1. IrC in No. 194: r²SCAN crystal density 16.72 g/cm³, nearest-neighbor distance averaged over all atoms 2.029 Å, length of lattice vector a 3.625 Å, lattice constant c 3.566 Å, C-site bond length averaged over the 2 nearest neighbours 1.783 Å
2. CdHg3S4 in No. 215: r²SCAN crystal density 6.730 g/cm³, nearest-neighbor distance averaged over all atoms 2.557 Å, length of lattice vector a 5.924 Å, mean Cd–neighbor distance (4 nearest neighbors) 2.549 Å, mean Hg–neighbor distance (4 nearest neighbors) 2.570 Å
3. Zr5Cr in No. 123: r²SCAN crystal density 6.486 g/cm³, nearest-neighbor distance averaged over all atoms 3.034 Å, length of lattice vector a 3.246 Å, lattice constant c 12.35 Å, mean radius of the first coordination shell around the zirconium site 3.210 Å
4. Zn2Si in No. 164: r²SCAN crystal density 6.094 g/cm³, nearest-neighbor distance averaged over all atoms 2.695 Å, length of lattice vector a 2.695 Å, lattice constant c 6.879 Å, Si-site bond length averaged over the 12 nearest neighbours 2.735 Å
5. Cs2NaMoF6 in No. 225: HSE06 crystal density 4.672 g/cm³, nearest-neighbor distance averaged over all atoms 2.315 Å, length of lattice vector a 8.917 Å, Na-site bond length averaged over the 6 nearest neighbours 2.395 Å
6. MoTa2W3 in No. 123: r²SCAN crystal density 17.01 g/cm³, nearest-neighbor distance averaged over all atoms 2.761 Å, length of lattice vector a 3.199 Å, lattice constant c 9.633 Å, Mo-site bond length averaged over the 8 nearest neighbours 2.744 Å
7. Nb2V3Cr in No. 65: r²SCAN crystal density 7.419 g/cm³, nearest-neighbor distance averaged over all atoms 2.536 Å, length of lattice vector a 4.476 Å, unit cell dimension b 12.66 Å, lattice constant c 3.087 Å, mean V–neighbor distance (8 nearest neighbors) 2.665 Å
8. Hg6SSeTe4 in No. 156: r²SCAN crystal density 7.680 g/cm³, nearest-neighbor distance averaged over all atoms 2.748 Å, length of lattice vector a 4.526 Å, lattice constant c 22.25 Å, Hg-site bond length averaged over the 4 nearest neighbours 2.778 Å
9. ScSb3SeTe5 in No. 160: r2SCAN+D3(BJ) crystal density 6.056 g/cm³, nearest-neighbor distance averaged over all atoms 2.953 Å, length of lattice vector a 4.188 Å, Sc-site bond length averaged over the 6 nearest neighbours 2.869 Å
10. ZrTi3C4 in No. 139: r²SCAN crystal density 5.370 g/cm³, nearest-neighbor distance averaged over all atoms 2.194 Å, length of lattice vector a 4.446 Å, lattice constant c 8.851 Å, Ti-site bond length averaged over the 6 nearest neighbours 2.214 Å
11. SnMo3S5Te3 in No. 156: r2SCAN+D3(BJ) crystal density 5.929 g/cm³, nearest-neighbor distance averaged over all atoms 2.560 Å, length of lattice vector a 3.321 Å, lattice constant c 27.84 Å, Sn-site bond length averaged over the 3 nearest neighbours 2.514 Å
12. CdGe2O2Br2 in C2/m: r2SCAN+rVV10 crystal density 5.177 g/cm³, nearest-neighbor distance averaged over all atoms 2.203 Å, length of lattice vector a 12.47 Å, unit cell dimension b 3.621 Å, lattice constant c 7.935 Å, β angle of the conventional unit cell 126.4 degrees
13. Ba2Mg2Al5Ga in No. 21: r²SCAN crystal density 3.507 g/cm³, nearest-neighbor distance averaged over all atoms 2.899 Å, length of lattice vector a 6.537 Å, unit cell dimension b 11.70 Å, lattice constant c 6.536 Å, mean Ga–neighbor distance (4 nearest neighbors) 2.792 Å
14. LuAlB2O6 in R-3: r²SCAN crystal density 5.583 g/cm³, nearest-neighbor distance averaged over all atoms 1.519 Å, length of lattice vector a 4.678 Å, lattice constant c 15.05 Å, Al-site bond length averaged over the 6 nearest neighbours 1.912 Å
15. PGaO2S in No. 99: HSE06+D3 crystal density 4.136 g/cm³, nearest-neighbor distance averaged over all atoms 2.011 Å, length of lattice vector a 3.492 Å, lattice constant c 5.425 Å, P-site bond length averaged over the 4 nearest neighbours 2.022 Å
16. CaHgIn2F10 in No. 2: PBEsol crystal density 4.867 g/cm³, nearest-neighbor distance averaged over all atoms 2.081 Å, length of lattice vector a 5.414 Å, unit cell dimension b 5.868 Å, lattice constant c 8.006 Å, Ca-site bond length averaged over the 6 nearest neighbours 2.240 Å